| compound | space group | system | method | remark | result |
|---|---|---|---|---|---|
| Ge2STe | Cm | (010) surface, 4.0 Å film | HSE06@PBE | - | VBM depth below vacuum 5.39 eV |
| hexagonal close-packed Ni (0001) | - | 4.1 Å thick film | LDA | - | electronic density of states near the Fermi level (within about 0.2 eV) 1.901 states/eV per atom; spin polarization around the Fermi energy -80.31 %; maximum local spin moment 0.647 Bohr magnetons |
| orthorhombic ZnHgMg2O4 | Amm2 | - | WC | - | calculated maximum gap around the Fermi energy 0.691 eV; calculated energy gap between occupied and unoccupied states 0.691 eV |
| trigonal Mo3WN4 | P-3m1 | substitutional Bi on the W site, 1 out of 4 | GGA-PBE | - | unit-cell parameter a 2.886 Å; c lattice constant 11.66 Å; average bond length at the dopant site (6 nearest neighbors) 2.442 Å; per-atom volume change ΔV/V_0 3.572 % |
| tetragonal TiZrN2 (110) | P4/mmm | 6.7 Å thick film | GGA-PBE | - | electron work function 2.46 eV |
| monoclinic Al2CuAg (010) | Cm | 8.9 Å thick film | GGA-PBE | - | electron work function 4.36 eV |
| tetragonal Cu2SrAs2 | I4/mmm | - | RPBE | - | electronic density of states near the Fermi level (within about 0.2 eV) 0.358 states/eV per atom |
| AuCrO2 | R-3m | (11-20) surface, 4.6 Å film | vdW-DF-C09 | doubtful: it includes the strain energy of another functional's geometry | surface energy 1.82 J/m2 |